- Ag₃Au₂Pd₂ [C2/m]: GGA-PBEsol K0 157 GPa
- Mg3Ga2Al [Ibam]: PET-OMat-S (machine-learned potential) K0 49 GPa
- VNiGa [P-6m2]: MACE-MPA-0 (machine-learned potential) K0 151 GPa
- Cl₂HgO₂Sn₂ [C2/m]: MACE-MPA-0 (machine-learned potential) K0 19 GPa
- Cl₂Cs₂I₂Sn [I4/mmm]: GGA-PBEsol K0 16 GPa
- Al₅Cu₂NiPt₂ [Amm2]: GGA-PBEsol K0 163 GPa
- TiTa6W5 [Immm]: EAM (force field) K0 216 GPa
- IrRhCo10Ni2 [Pm]: SevenNet-l3i5 (machine-learned potential) K0 198 GPa